Calculated properties

| Compound | Symmetry | Functional | CBM effective mass [m_0] |
|---|---|---|---|
| Ga7NP6 | R3m | HSE06 hybrid DFT | 0.15 |